compound  case  theory  remark  result
elementary step MoO2I2* → MoO2I* + I* on C-covered Mo(110) with 8.9 preadsorbed C atoms per nm²  1.12 nm² cell  harmonic transition-state theory on RPBE//rev-vdW-DF2  the surface itself rearranges; the layer rearranges into a higher form than its reference, and a lower one may exist; it may split as it lands; the layer has a lower arrangement that the search missed; may include a further rebuilding of the surface  log10(k1/s⁻¹), forward step, T = 200 °C 11.8; log10(k1/s⁻¹), forward step, T = 300 °C 11.9; log10(k1/s⁻¹), forward step, T = 400 °C 12.0
elementary step CH3CH(CH3)OH* + * → CH3CH(CH3)O* + H* on Cu(111)  -  harmonic transition-state theory on RPBE//rev-vdW-DF2  the reactant is unbound in this method, so this means little  log10(k1/s⁻¹), forward step, T = 200 °C 0.6; log10(k1/s⁻¹), forward step, T = 300 °C 2.7; log10(k1/s⁻¹), forward step, T = 400 °C 4.3
the reaction RuOF4(g) + (CH3)2NNH2(g) → Ru(s) + CF2O(g) + HCN(g) + 5/2 H2(g) + 1/2 N2(g) + 2 HF(g)  -  r²SCAN+rVV10//rev-vdW-DF2  this method missed its lab check, putting depositions too far uphill  electronic reaction energy ΔEr -1.04 eV; ΔG_rxn (200 °C, each gas at 1 bar) -4.95 eV; ΔG_rxn (300 °C, each gas at 1 bar) -5.62 eV; ΔG_rxn (400 °C, each gas at 1 bar) -6.30 eV
wurtzite-phase Al0.75Sc0.25N in which 4.17% vacancies on the cation sublattice are compensated by 4.17% vacancies on the nitrogen sublattice  stress-free, one quasi-random Al34Sc12N46 cell, single domain  DFT (r2SCAN)  -  stiffness tensor element c11 289 GPa; stiffness tensor element c12 139 GPa; stiffness tensor element c13 108 GPa; stiffness tensor element c33 174 GPa; stiffness tensor element c44 97 GPa
isolated system of one neutral aluminum atom and one neutral phosphorus atom  lowest electronic state found, head-on collision, by centre-of-mass energy  scalar-relativistic PBE0  not checked against measurements  distance of closest approach at 1 eV 1.688 Å; distance of closest approach at 3 eV 1.586 Å; distance of closest approach at 10 eV 1.397 Å; distance of closest approach at 30 eV 1.143 Å; distance of closest approach at 100 eV 0.833 Å; distance of closest approach at 300 eV 0.605 Å
bare TiC(100) vs. a-HfO2, σ(OH) = 6.7 nm⁻²  initial uptake of MoO2Cl2 after the inhibitor (dimethylamino)trimethylsilane (100 Pa; a layer with a one-molecule gap in each cell wherever it stays), precursor at 10 Pa  transition-state theory on optB88-vdW//r²SCAN+rVV10 (no better than guessing on published processes)  r2SCAN+rVV10 missed its lab check on sticking probabilities; first steps on ideal surfaces, not a film's selectivity; one patch of a glass that a learned potential made; this approach missed its lab check on selectivity  log10 of the uptake rate on TiC(100) over that on HfO2 at 250 °C 0.0
t-ZrO2 (001) slab in vacuum (P42/nmc, 2 cation layers)  indexed on a 3.6 × 3.6 × 5.2 Å cell, bare  LDA on r²SCAN+rVV10 geometries  not checked against measurements  surface energy γ (mean of both faces) 1.53 J/m²; energy above the bulk monoclinic (P21/c) polymorph 1291.7 meV per cation; E(parent bulk) − E(monoclinic P21/c bulk) 54.7 meV per cation; absolute electrostatic potential energy difference between the vacuum regions on either side of the slab 0.00 eV
gaseous Sc(SiH3)3  name: tris(silyl)scandium  ωB97M-V//ωB97X-D3(BJ)  -  Sc 3d weight in the excess-electron MO of the relaxed anion 68 %; Sc 4s weight in the excess-electron MO of the relaxed anion 12 %; residual weight of the relaxed anion's extra-electron orbital after projecting out the occupied free-atom shells 20 %; excess-electron orbital RMS radius (optimised anion) 1.4 Å